Computed values

HgGa4P4Te (space group R3m, no. 160), -1.2% biaxial strain in the (0001) plane
functional: PET-OMat-S (machine-learned potential)
energy relative to the unstrained cell: 2.696 meV/atom
mean in-plane stress, positive in tension: -1.561 GPa

ordered Al0.6Ga0.4Sb0.4As0.6 (space group Cm, no. 8), -0.5% biaxial strain in the (001) plane
functional: PET-OMAD-S (machine-learned potential)
energy relative to the unstrained cell: 0.392 meV/atom
mean in-plane stress, positive in tension: -0.518 GPa

BaGaAlSe4 (space group P4/nbm, no. 125), +1.5% biaxial strain in the (001) plane
functional: rev-vdW-DF2
energy relative to the unstrained cell: 2.326 meV/atom
mean in-plane stress, positive in tension: 0.832 GPa

TiAg (space group Pmma, no. 51), +2.4% biaxial strain in the (010) plane
functional: EAM (force field)
energy relative to the unstrained cell: 11.31 meV/atom
mean in-plane stress, positive in tension: 4.200 GPa

MgHfN2 (space group R-3m, no. 166), -1.5% uniaxial strain along [0001], other dimensions held
functional: LDA
energy relative to the unstrained cell: 2.943 meV/atom
uniaxial stress, positive in tension: -5.856 GPa

tetradymite Bi2Te2S, +2.4% shear strain between [11-20] and [0001]
functional: LDA
energy relative to the unstrained cell: 1.567 meV/atom
shear stress: 0.696 GPa

Ge3Si (space group P3m1), +1% biaxial strain in the (0001) plane
functional: Tersoff (force field)
energy relative to the unstrained cell: 2.589 meV/atom
mean in-plane stress, positive in tension: 1.861 GPa

Mg2PN3 (space group Cmc21), +1% uniaxial strain along [001], other dimensions held
functional: r2SCAN+D3(BJ)
energy relative to the unstrained cell: 0.703 meV/atom
uniaxial stress, positive in tension: 2.100 GPa